MgLi2SiS4 in #39 by HSE03 (remark: doubtful: it includes the strain energy of another functional's geometry) -> configurational energy (I-42m ordering taken as zero) 161.8 meV atom⁻¹
NaLi2MoO4 in #113 by DFT (LDA) (remark: doubtful: it includes the strain energy of another functional's geometry) -> configurational energy (I-42m ordering taken as zero) 339.2 meV atom⁻¹
Cu2HgSnTe4 in #39 by DFT-PBEsol -> configurational energy (I-42m ordering taken as zero) 8.729 meV atom⁻¹
Ca2CdZnSe4 in #38 by r²SCAN50 (remark: doubtful: it includes the strain energy of another functional's geometry) -> configurational energy (I-42m ordering taken as zero) 9.721 meV atom⁻¹
MgTl2HfTe4 in #125 by DFT (LDA) (remark: doubtful: it includes the strain energy of another functional's geometry) -> configurational energy (I-42m ordering taken as zero) 2.698 meV atom⁻¹
Cu2GaAlS4 in #5 by WC (remark: doubtful: it includes the strain energy of another functional's geometry) -> configurational energy (I-42m ordering taken as zero) -8.374 meV atom⁻¹
MgGa2SnN4 in Amm2 by MS1 (remark: doubtful: it includes the strain energy of another functional's geometry) -> configurational energy (I-42m ordering taken as zero) 59.23 meV atom⁻¹
LiZn2ScO4 in #40 by DFT-PBEsol -> configurational energy (I-42m ordering taken as zero) 16.43 meV atom⁻¹